DFT results

- HF-assisted Si(NHSiH3)3-NH2 + H2O reaction (aqueous Si–N cleavage, silicon nitride cluster model), associative attack at 1 molar etchant, with 3 more water molecules included explicitly: LC-ωPBE-D3(BJ)/SMD//B3LYP-D4 (remark: this method missed its lab check; ωB97M-V's Si-N barriers are far below those from measured etch rates) free energy of activation ΔG_act (25 °C, max. rise from reactants or any prior minimum, even off-path) 77.2 kJ mol⁻¹, base-10 logarithm of the per-bond Eyring rate in s⁻¹ at 25 °C and an etchant concentration of 1 mol L⁻¹ -0.7
- aqueous cleavage of the Sn-O bond of Sn(CH3)(OH)2-OSn(OH)2CH3 (a cluster model of a tin-oxo resist) by H2PO4⁻, 3 additional explicit H₂O, etchant at 1 mol L⁻¹, path starting with binding of the new group at the metal center: LC-ωPBE-D3(BJ)/SMD//B3LYP-D4 (remark: this method missed its lab check; the metal has fewer neighbors than in many solids, so may react far more easily than its film; the metal may hold too few waters; ωB97M-V's barriers on metals are below measured ones; forms with a further bridge, which can be much lower, were left out) largest free energy barrier at 25 °C measured from the reactants or any preceding minimum 37.0 kJ mol⁻¹, base-10 logarithm of the per-bond Eyring rate in s⁻¹ at 25 °C and an etchant concentration of 1 mol L⁻¹ 6.3
- aqueous cleavage of the Sb-O bond of Sb(OH)2-OSb(OH)2 (a cluster model of the native oxide of a III-V compound of Sb) by H3PO4, associative attack at 1 molar etchant, with 3 more water molecules included explicitly: r2SCAN-D4/SMD//B3LYP-D4 (remark: this method missed its lab check) largest free energy barrier at 25 °C measured from the reactants or any preceding minimum 10.8 kJ mol⁻¹, base-10 logarithm of the per-bond Eyring rate in s⁻¹ at 25 °C and an etchant concentration of 1 mol L⁻¹ 10.9
- oxidative attack of aqueous HO2⁻ on the Si–Sn bond of the SiF3–SnH3 cluster model of SiGeSn, pathway other than the lowest located, oxidation via two or more elementary steps, 3 additional waters treated explicitly, 1 molar etchant: PBE0-D3(BJ)/SMD//B3LYP-D4 (remark: this method missed its lab check; rough, as a constrained structure stands in for a saddle) largest free energy barrier at 25 °C measured from the reactants or any preceding minimum 41.0 kJ mol⁻¹
- Si-N bond scission by aqueous HCl in Si(OH)3-N(SiH3)2 (a model cluster for Si3N4), 3 extra explicit H2O, [preassociated etchant] = 1 M, direct route, no adduct: ωB97M-V/SMD//B3LYP-D4 (remark: this method missed its lab check; ωB97M-V's Si-N barriers are far below those from measured etch rates) largest free energy barrier at 25 °C measured from the reactants or any preceding minimum 55.0 kJ mol⁻¹, log10 of the Eyring rate constant per bond (s⁻¹) at 25 °C and 1 M preassociated etchant 3.2
- Ge-H cleavage reaction between the OH⁻ anion and SiGe in aqueous media (cluster model: Ge(SiH3)2F-H), associative attack at 1 molar etchant, with 3 more water molecules included explicitly: LC-ωPBE-D3(BJ)/SMD//B3LYP-D4 (remark: this method missed its lab check; ωB97M-V's barriers for Ge and SiGe are far above those from measured etch rates) largest free energy barrier at 25 °C measured from the reactants or any preceding minimum 104.2 kJ mol⁻¹, base-10 logarithm of the per-bond Eyring rate in s⁻¹ at 25 °C and an etchant concentration of 1 mol L⁻¹ -5.5
- aqueous oxidation of the Si-Si bond of Si(GeH3)(SiH3)(OH)-SiH3 (a cluster model of SiGe) by peracetic acid, extra explicit H2O: 3, etchant: 1 mol/L, reaction type: multistep oxidation: PBE0-D3(BJ)/SMD//B3LYP-D4 (remark: this method missed its lab check) largest free energy barrier at 25 °C measured from the reactants or any preceding minimum 82.7 kJ mol⁻¹, base-10 logarithm of the per-bond Eyring rate in s⁻¹ at 25 °C and an etchant concentration of 1 mol L⁻¹ -1.7
- the aqueous cleavage of the Si-O bond of Si(CH3)(OH)2-OSiH3 (a cluster model of a low-k organosilicate) by H3PO4, 3 further explicit waters, etchant at 1 mol/L, associative path: LC-ωPBE-D3(BJ)/SMD//B3LYP-D4 (remark: this method missed its lab check) largest free energy barrier at 25 °C measured from the reactants or any preceding minimum 83.1 kJ mol⁻¹, base-10 logarithm of the per-bond Eyring rate in s⁻¹ at 25 °C and an etchant concentration of 1 mol L⁻¹ -1.8
- aqueous cleavage of the Si-Si bond of SiH2(OH)-SiH2BH3⁻ (a cluster model of boron-doped silicon) by water, alt. to lowest path found, associative mechanism, pure H₂O, 3 additional explicit H₂O: ωB97M-V/SMD//B3LYP-D4 (remark: this method missed its lab check) largest free energy barrier at 25 °C measured from the reactants or any preceding minimum 178.9 kJ mol⁻¹
- Si–O bond scission in aqueous SiF3-OSi(OH)3, a molecular model of SiO2, by H2O with the aid of H3PO4, associative attack at 1 molar etchant, with 3 more water molecules included explicitly: r2SCAN-D4/SMD//B3LYP-D4 (remark: this method missed its lab check) largest free energy barrier at 25 °C measured from the reactants or any preceding minimum 35.7 kJ mol⁻¹, base-10 logarithm of the per-bond Eyring rate in s⁻¹ at 25 °C and an etchant concentration of 1 mol L⁻¹ 6.5
- Si–O bond cleavage in SiF3-OSiF3 (a cluster model of SiO2) by HF in aqueous solution, associative attack at 1 molar etchant, with 3 more water molecules included explicitly: PBE0-D3(BJ)/SMD//B3LYP-D4 (remark: this method missed its lab check) largest free energy barrier at 25 °C measured from the reactants or any preceding minimum 30.9 kJ mol⁻¹, base-10 logarithm of the per-bond Eyring rate in s⁻¹ at 25 °C and an etchant concentration of 1 mol L⁻¹ 7.4
- aqueous-phase reaction of H2O with SiH(OH)2-SiH3 (Si cluster model) that breaks the Si-Si bond, 3 additional explicit water molecules, pure water, direct pathway without an adduct: PBE0-D3(BJ)/SMD//B3LYP-D4 (remark: this method missed its lab check) largest free energy barrier at 25 °C measured from the reactants or any preceding minimum 90.9 kJ mol⁻¹, log10 of the pseudo-first-order Eyring rate constant per bond in s⁻¹ at 25 °C in pure water -3.1
- Si–N bond cleavage by aqueous OH⁻ in the silicon nitride cluster model SiH(OH)2-NHSiH3, microsolvated by 3 extra waters, 1 mol/L etchant, associative route, not the most favorable path found: r2SCAN-D4/SMD//B3LYP-D4 (remark: this method missed its lab check; ωB97M-V's Si-N barriers are far below those from measured etch rates) largest free energy barrier at 25 °C measured from the reactants or any preceding minimum 47.6 kJ mol⁻¹
- aqueous cleavage of the Si-N bond of Si(NHSiH3)2(OH)-NHSiH3 (a cluster model of silicon nitride) by NH2OH (by its O), microsolvated by 3 extra waters, 1 mol/L etchant, associative route, not the most favorable path found: ωB97M-V/C-PCM//B3LYP-D4 (remark: this method missed its lab check; ωB97M-V's Si-N barriers are far below those from measured etch rates) largest free energy barrier at 25 °C measured from the reactants or any preceding minimum 78.1 kJ mol⁻¹
- rupture of the Si–Si bond in SiH2(SiH3)-SiH3 (a cluster representing silicon) by hydrolysis in aqueous medium with H3PO4 as promoter, direct mechanism with no adduct intermediate, 3 additional explicit waters, etchant concentration 1 mol/L: LC-ωPBE-D3(BJ)/SMD//B3LYP-D4 (remark: this method missed its lab check) largest free energy barrier at 25 °C measured from the reactants or any preceding minimum 149.8 kJ mol⁻¹, base-10 logarithm of the per-bond Eyring rate in s⁻¹ at 25 °C and an etchant concentration of 1 mol L⁻¹ -13.4
- the aqueous cleavage of the Mo-O bond of MoO2(OH)-OMoO2OH (a cluster model of MoO3) by HF with H3O⁺, 3 further explicit waters, etchant at 1 mol/L, its parts already together, a path on which the metal first binds the new group: ωB97M-V/C-PCM//B3LYP-D4 (remark: this method missed its lab check; rough, as its top isn't a saddle; B3LYP-D4 and ωB97M-V disagree, so the saddle may be misplaced; the metal has fewer neighbors than in many solids, so may react far more easily than its film; the metal may hold too few waters; ωB97M-V's barriers on metals are below measured ones; forms with a further bridge, which can be much lower, were left out) largest free energy barrier at 25 °C measured from the reactants or any preceding minimum 56.9 kJ mol⁻¹, log10 of the Eyring rate constant per bond (s⁻¹) at 25 °C and 1 M preassociated etchant 2.8